DFT results

Calculations on SrPdSn₃ (I4mm) with r2SCAN yield a modulus of rigidity (G) of 20 GPa and an elastic modulus of 54 GPa.